Simulation summary

* BaSrTi2O6 in R3m, -2% biaxial strain in the (0001) plane: PBE lattice strain Δd/d0 of the (0001) planes 0.819 %
* BiVSe4 in No. 187, +1% (0001) biaxial strain: PBE+D3(BJ) lattice strain Δd/d0 of the (0001) planes -0.864 %
* SnSi2CGe2 in No. 156, -2% (0001) biaxial strain: r²SCAN lattice strain Δd/d0 of the (0001) planes 0.693 %
* CsLuS2 in No. 194, +3% (0001) biaxial strain: PBEsol lattice strain Δd/d0 of the (0001) planes -1.643 %
* PZT 50/50 in No. 160, -0.5% (0001) biaxial strain: r²SCAN lattice strain Δd/d0 of the (0001) planes 0.359 %
* Cd4S3Se in No. 160, +2% (0001) biaxial strain: PBE lattice strain Δd/d0 of the (0001) planes -1.618 %
* 4H-silicon carbide, -0.8% (0001) biaxial strain: PBEsol lattice strain Δd/d0 of the (0001) planes 0.171 %
* ScAl2N3 in No. 156, -1% (0001) biaxial strain: PBEsol lattice strain Δd/d0 of the (0001) planes 0.490 %
* Ge2Si9C in No. 156, +0.8% (0001) biaxial strain: PBEsol lattice strain Δd/d0 of the (0001) planes -0.293 %
* CdI2-type rhodium ditelluride, +1.2% (0001) biaxial strain: PBEsol lattice strain Δd/d0 of the (0001) planes -1.294 %
* AuCuSn2 in R-3, +1% biaxial strain in the (0001) plane: LDA lattice strain Δd/d0 of the (0001) planes -0.774 %
* CsBiRe2O8 in No. 164, -3% (0001) biaxial strain: r²SCAN lattice strain Δd/d0 of the (0001) planes 4.218 %